Simulation summary

Calculations on Ru in place of one Si atom 5.0 Å below the Si/Ti-terminated TiSi(210) surface (axes b < c < a) with rev-vdW-DF2 yield a signed vertical distance of Ru above the clean slab's top atoms of -4.78 angstrom, a displacement Δr of Ru from its nominal lattice site of 0.26 angstrom, a shortest Ru–Si distance of 2.44 angstrom, a shortest Ru–Ti distance of 2.48 angstrom, an atoms-in-molecules (AIM) charge of ruthenium of -1.49 e and a maximum host-atom displacement Δr_max of 0.20 angstrom.